Mn<sub>5</sub>Ti(PO<sub>4</sub>)<sub>6</sub> in P1, neutral vacant manganese site (VMn)
functional: r2SCAN+U
change of the net moment by a vacancy: -5 μB

Nb<sub>2</sub>KrF<sub>12</sub> in C2/m
functional: r2SCAN+rVV10
formation energy: -2.69 eV/atom

AgNbO3 in R-3
functional: r²SCAN
formation energy: -2.08 eV/atom

Nb<sub>6</sub>O in P-1
functional: r²SCAN
bulk modulus: 194 GPa

(411) Pa<sub>3</sub>P<sub>4</sub> surface in I-43d
functional: r²SCAN
surface energy: 1.52 J/m2

Nb3Sb in Pm-3n
functional: r²SCAN
density: 9.02 g/cm³
energy above competing phases: -140 meV/atom
cohesive energy: 5.80 eV/atom
states at Fermi level: 0.33 per eV per atom
lab value: density = 9.126 g/cm³ (β-W)

(110) α-MoSi<sub>2</sub> surface, slab: large
functional: r²SCAN
adsorption energy of H by r2SCAN: -0.16 eV
adsorption energy of S by r2SCAN: -1.98 eV
adsorption energy of H less that of S by r2SCAN: 1.82 eV

Zr<sub>3</sub>Ru<sub>3</sub>SiP<sub>2</sub> in P-62m
functional: r²SCAN
calculated band gap: 0.00 eV

NiAg2Sn3 in P63/mmc
functional: r2SCAN+rVV10
shear modulus: 31 GPa
Young's modulus: 84 GPa

SrBi<sub>2</sub>B<sub>4</sub>O<sub>10</sub> in P-1
functional: HSE
calculated least direct gap: 4.97 eV

NdYSeS<sub>2</sub> in Pnma
functional: HSE06+D3
density: 5.57 g/cm³
energy above competing phases: -16 meV/atom

Mg<sub>16</sub>NiTi<sub>15</sub>O<sub>48</sub> in R3
functional: r²SCAN
density: 3.97 g/cm³
energy above competing phases: 33 meV/atom
cohesive energy: 6.10 eV/atom

Gd<sub>3</sub>O(CO<sub>3</sub>)<sub>3</sub>(OH) in C2
functional: r²SCAN
bulk modulus: 99 GPa

TlBaF5 in R-3
functional: r²SCAN
magnetic moment: 0.00 μB/atom

LiHg<sub>32</sub>Be<sub>6</sub>MoSe<sub>40</sub> in P-4
functional: r2SCAN+rVV10
bulk modulus: 53 GPa

AlVSiO6 in I-42d
functional: HSE
calculated band gap: 3.16 eV

GaVO<sub>4</sub> in C222<sub>1</sub>
functional: HSE
calculated least direct gap: 5.04 eV

NiFe2AsTe2 in Pm
functional: r²SCAN
largest atomic moment: 2.90 μB
magnetisation: 0.06 T
size of the spin polarisation at Fermi level: 17 %
lead of parallel spins over the best other order: -60 meV per magnetic atom

BaSr9Be4Ti2N12 in P4/nmm
functional: r²SCAN
calculated band gap: 0.80 eV

(01-18) GdRh<sub>3</sub> surface in R-3m
functional: r²SCAN
work function: 4.02 eV

Ca3Ag8BeV16O48 in P1
functional: GGA-PBEsol
shear modulus: 20 GPa
Young's modulus: 53 GPa

Ba11Sb4Te5 in Cc
functional: HSE
calculated band gap: 1.74 eV

α-V2O5 in Pmmn, neutral O vacancy, O-rich
functional: r2SCAN+rVV10
formation energy: 2.06 eV

Ac<sub>3</sub>Th<sub>5</sub>O<sub>14</sub> in R-3m
functional: r²SCAN
density: 9.14 g/cm³
energy above competing phases: 59 meV/atom
cohesive energy: 7.51 eV/atom
states at Fermi level: 0.03 per eV per atom

(101) YIrAl surface in Pnma
functional: RPBE
adsorption energy of whole N2 in RPBE: -0.18 eV

LuPt<sub>2</sub>Cu in P4/mmm
functional: r²SCAN
density: 16.25 g/cm³
energy above competing phases: -17 meV/atom
cohesive energy: 5.83 eV/atom
states at Fermi level: 0.14 per eV per atom

CsIn<sub>3</sub>Ga<sub>2</sub>O<sub>8</sub> in R-3m
functional: r²SCAN
formation energy: -1.85 eV/atom

SrSi in P2<sub>1</sub>2<sub>1</sub>2<sub>1</sub>
functional: HSE
calculated band gap: 0.74 eV

Rb<sub>2</sub>Bi<sub>6</sub>O<sub>3</sub>S<sub>6</sub>Cl<sub>2</sub> in P-1
functional: HSE
calculated least direct gap: 1.37 eV

MgGa<sub>2</sub>SnN<sub>4</sub> in Pc
functional: the study of doping limits (r2SCAN, against HSE06's band edges)
p-type doping limit above the valence-band top: 1.32 eV
n-type doping limit below the conduction-band bottom: 0.31 eV
lower doping limit: 0.31 eV

ZnNi<sub>3</sub>O<sub>4</sub> in I4/mmm
functional: HSE
largest atomic moment: 1.68 μB
magnetisation: 0.00 T
lead of parallel spins over the best other order: -95 meV per magnetic atom

Sr<sub>2</sub>IrTaO<sub>6</sub> in I4/m
functional: HSE
calculated least direct gap: 3.01 eV
calculated band gap with spin-orbit coupling: 2.88 eV